Compound	System	Method	Remark	Result
the reaction Mo((CH3)3CN)2Cl2* → Mo((CH3)3CN)2Cl* + Cl* on Mo(110) precovered with 9.1 NH per nm²	1.75 nm² cell	harmonic transition-state theory on r2SCAN+rVV10//rev-vdW-DF2	the same calculation in rev-vdW-DF2 missed its lab check on clean surfaces' barriers; the layer has a lower arrangement that the search missed; the barrier may be far too high, as the path may not begin at the reactant's lowest pose; no saddle was found on the path; may be too fast, as any rise to the separated fragments isn't counted	log10 of the reactive sticking probability at 300 °C, assuming no blocking by the layer 0.0
Ga-Zn-O in the amorphous phase (Ga:Zn at. ratio 1:1)	O atom (bonded to 1 Ga and 2 Zn; 3.96 Å from the defect) at an O vacancy holding one H (charge +1; as H on metal; the missing O was bonded to 3 Ga; nearest metals Ga at 1.9 Å, Ga at 2.4 Å, Ga at 2.8 Å, Zn at 2.9 Å and Zn at 3.4 Å)	r²SCAN	such values missed their lab check; a learned potential made the glass	¹⁷O QCC (C_Q) 5.09 MHz; quadrupole asymmetry parameter η 0.13